Simulation summary

With r2SCAN+rVV10, we obtain for the added Hf atom (originally bonded to 6 F) carrying 2 HCOO (the surface has 2 F fewer) on HfF4(100) with one added HfF4 unit (1.52 nm^2 surface supercell) an atomic charge of Hf from Bader analysis of 2.90 e, an overall QTAIM (Bader) charge of the ligands of -1.29 e, a Δz of the Hf atom (positive outward) of -0.05 angstrom, a shortest Hf–surface bond length of 2.06 angstrom and a Nb(Hf–surface), remaining of 4. Calculations on a top Hf atom (originally bonded to 6 F; already out on the surface, 6.3 Å from its lattice site) carrying 1 TMEDA (TMEDA = tetramethylethylenediamine) on fluorinated monoclinic HfO2(-111), with 18.3 F per nm² (in a rebuilt form of the surface, 1.31 nm² cell) with r2SCAN+rVV10 (remark: the surface has many rebuilt forms, and lower ones may exist; the surface is metastable, as it has a lower form) yield an atomic charge of Hf from Bader analysis of 2.79 e, an overall QTAIM (Bader) charge of the ligands of 0.29 e, a Δz of the Hf atom (positive outward) of -0.27 angstrom, a shortest Hf–surface bond length of 2.13 angstrom and a Nb(Hf–surface), remaining of 3.